DFT results

Task: estimate the r²SCAN result for Yb4P2O (I4/mmm, No. 139) (remark: 4f levels left out).
Answer: harmonic average of the effective mass of holes over crystal directions 0.522 m_e and 50th-percentile optical transition energy 4.700 eV

Q: What does MEAM (force field) give for MnFe2 intermetallic (Fmmm, No. 69) (+1.6% (001) biaxial strain)?
A: The V/N is 12 Å3/atom.

Q: What does r2SCAN+SOC give for the tantalum niobium tungsten carbide Ta3NbW2C3 (P3m1, No. 156) (P3m1 chemical order, 0% hetero-pairs)?
A: The V/N is 13 Å3/atom.

Q: What does r²SCAN give for Pb3Ag2Zn2P4 (P-3m1)?
A: The V/N is 22 Å3/atom.

Task: estimate the HSE result for the rubidium lead chloride RbPbCl3 (R-3, No. 148) (+0.8% (11-20) biaxial strain).
Answer: calculated smallest direct gap 4.758 eV, E_strained − E_unstrained 0.139 meV per atom and ⟨σ_∥⟩ (tension positive) 0.102 GPa

Q: What does HSE give for Al5P2AsSb2 (P1, No. 1)?
A: The ρ is 3.544 g/cm^3, the average distance from each atom to its closest neighbor is 2.440 Å, the unit cell dimension a is 7.061 Å, the lattice constant b is 7.063 Å and the c-axis length is 10.85 Å.

Q: What does GGA-PBEsol give for SnHg5S3Te3 (Cm, No. 8)?
A: The average distance from the Hg site to its first coordination shell is 2.890 Å.

Task: estimate the MACE-MPA-0 (machine-learned potential) result for Pd4AuCuSn4 intermetallic (Pm, No. 6).
Answer: bulk modulus K 97 GPa

Task: estimate the GGA-PBEsol result for Ag4TeSe2 (P1, No. 1) (+1% strain applied along the [100] axis).
Answer: longest Te bond length in the first coordination shell 2.938 Å and average transverse strain -0.420 %

Task: estimate the MACE-MPA-0 (machine-learned potential) result for UMo4Al8 intermetallic (I4/mmm, No. 139).
Answer: C44 48.50 GPa, Poisson's ratio (Hill) 0.281, aggregate compressional wave velocity V_P 5.661 km s⁻¹, S-wave velocity of the polycrystalline material 3.127 km s⁻¹ and θ_D from the mean sound velocity 403.3 K

Q: What does r2SCAN+rVV10 give for the niobium tungsten selenide NbWSe5 (P21/m, No. 11) (+0.8% (100) biaxial strain)?
A: The longest W bond length in the first coordination shell is 2.815 Å and the strain perpendicular to the (100) plane is -0.778 %.

Q: What does RPA@r2SCAN give for the vanadium cobalt germanide VCoGe (P63mc, No. 186) (remark: doubtful: it includes the strain energy of another functional's geometry)?
A: The formation enthalpy is -0.3 eV atom⁻¹.

Q: What does HISS give for C5H4N2O3S2 (P-1, No. 2) (P = 1 GPa) (remark: doubtful)?
A: The harmonic average of the effective mass of holes over crystal directions is 1.702 m_e.

Q: What does vdW-DF-C09 give for SnZnSSe (P63mc, No. 186) (constrained to the HgZnSSe lattice) (remark: doubtful: the gap is so narrow that the bands may be crossed or inverted)?
A: The calculated band gap E_g is 0.1 eV.

Q: What does r²SCAN give for the yttrium nickel aluminum germanide Y2NiAl4Ge2 (I4/mmm, No. 139) (-3.6% (110) biaxial strain)?
A: The average DOS within approximately ±0.2 eV of the Fermi level is 0.325 states/eV per atom, the E_strained − E_unstrained is 38.19 meV per atom and the ⟨σ_∥⟩ (tension positive) is -9.863 GPa.

Task: estimate the PET-OMat-S (machine-learned potential) result for B4NAsSb2 (P3m1, No. 156).
Answer: frequency of the lowest Γ-point optical mode (negative values denote imaginary frequencies) -312.3 cm⁻¹

Task: estimate the PBEsol+SOC result for the cadmium rhodium cobalt carbide CdRhCo2C (P4/mmm, No. 123).
Answer: average DOS within approximately ±0.2 eV of the Fermi level 0.788 states/eV per atom, maximum spin magnetic moment on a single atom 0.533 Bohr magnetons and highest atom-resolved orbital moment m_L in absolute value 0.011 Bohr magnetons

Q: What does r²SCAN give for In2Ga3As4Sb (I-4m2) (-1% uniaxial strain along [100])?
A: The E_strained − E_unstrained is 0.829 meV per atom and the uniaxial normal stress (compression negative) is -0.960 GPa.

Task: estimate the r²SCAN result for Pt7In3 intermetallic (C2/m, No. 12) (P = 2.5 GPa).
Answer: average DOS within approximately ±0.2 eV of the Fermi level 0.513 states/eV per atom

Task: estimate the HSE result for the barium silver gold oxide Ba4AgAuO6 (Cmcm, No. 63) (P = 5 GPa).
Answer: calculated band gap E_g 2.9 eV

Task: estimate the r2SCAN+D3(BJ) result for GeClF3 (Cmc21, No. 36) (P = 3 GPa) (remark: doubtful).
Answer: harmonic average of the effective mass of holes over crystal directions 3.036 m_e

Q: What does HSE give for Co2Pd2GeSi (P4mm) (remark: doubtful)?
A: The formation enthalpy is -0.3 eV atom⁻¹.

Task: estimate the r2SCAN0 result for the aluminum gallium nitride AlGaN2 (P3m1, No. 156) (P3m1 chemical order, 50% hetero-pairs) (remark: doubtful: it includes the strain energy of another functional's geometry).
Answer: E − E(P3m1 order, 25% unlike pairs) 0.579 meV per atom

Task: estimate the TM result for the cesium thallium ruthenium bromide CsTlRuBr6 (F-43m, No. 216).
Answer: average DOS within approximately ±0.2 eV of the Fermi level 0.694 states/eV per atom, near-E_F spin polarization -100 % and maximum spin magnetic moment on a single atom 1.391 Bohr magnetons